Calculated properties

Within r²SCAN+rVV10, the reaction WF5* + H2 → WHF4* + HF on amorphous Si3N4 surface with 4.3 NH2 and 4.3 NH groups per nm² after WF6 reacts with N-H* to form N-WF5* and release HF (1.16 nm² supercell) (remark: its edge-sharing tetrahedra may be unusually reactive; one patch of a glass that a learned potential made; the precursor's own reaction is doubtful; the slab has a lower form) is found to have a newly formed W-H bond length in the product of 1.69 Å.